DFT results

With PBEsol, we obtain for the (11-20) surface plane of IrCu (space group P-6m2) (6.6 Å thick film) a density of states within about 0.2 eV of the Fermi energy of 1.259 states/eV per atom.
Calculations on the (11-20) surface plane of hcp copper (space group P63/mmc) (7.7 Å thick film) with PBE yield a density of states within about 0.2 eV of the Fermi energy of 0.386 states/eV per atom.
With PBE+D3, we obtain for the (001) surface of LiAg2 (space group P2/m) (6.7 Å film) (remark: doubtful) a density of states within about 0.2 eV of the Fermi energy of 0.320 states/eV per atom.
Calculations on Ta3Ge4Si2 (space group C222) with PBEsol yield a density of states within about 0.2 eV of the Fermi energy of 0.382 states/eV per atom.
Calculations on CaGa2 (space group P63/mmc) with PBE yield a density of states within about 0.2 eV of the Fermi energy of 0.140 states/eV per atom.
With r2SCAN, we obtain for the (110) surface plane of NbRu2Ti (space group Fm-3m) (8.7 Å thick film) (remark: doubtful) a density of states within about 0.2 eV of the Fermi energy of 0.665 states/eV per atom.
With PBEsol, we obtain for the (11-20) surface plane of Hf5Zr (space group P-6m2) (6.3 Å thick film) (remark: doubtful) a density of states within about 0.2 eV of the Fermi energy of 1.036 states/eV per atom.
Calculations on the (100) surface plane of IrO2 (iridium oxide) (space group P42/mnm) (9.0 Å thick film) with PBEsol yield a density of states within about 0.2 eV of the Fermi energy of 0.712 states/eV per atom.
With PBE, we obtain for the (10-10) surface of Y2In (space group P63/mmc) (4.6 Å film) a density of states within about 0.2 eV of the Fermi energy of 1.104 states/eV per atom.
Calculations on ZrNiSi2 (space group Pmn21) with PBEsol yield a density of states within about 0.2 eV of the Fermi energy of 0.296 states/eV per atom.
Calculations on the (110) surface plane of B2 YRh (9.6 Å thick film) with PBEsol yield a density of states within about 0.2 eV of the Fermi energy of 0.613 states/eV per atom.
Calculations on a two-dimensional structure of NbSe2 (niobium diselenide) (space group P63/mmc) (number of layers: 2) with PBE+D3(BJ) yield a density of states within about 0.2 eV of the Fermi energy of 0.859 states/eV per atom.
With PBEsol, we obtain for Ta2CN (space group P3m1) a density of states within about 0.2 eV of the Fermi energy of 0.571 states/eV per atom.
Calculations on the (001) surface of Ta2V (space group Fmmm) (19.9 Å film) with LDA yield a density of states within about 0.2 eV of the Fermi energy of 1.354 states/eV per atom.
Calculations on the (100) surface plane of HfZrSiGe (space group Pmn21) (3.8 Å thick film) with PBE yield a density of states within about 0.2 eV of the Fermi energy of 0.633 states/eV per atom.
With PBE, we obtain for the (11-20) surface plane of NbAl (space group P-6m2) (5.9 Å thick film) (remark: doubtful) a density of states within about 0.2 eV of the Fermi energy of 0.813 states/eV per atom.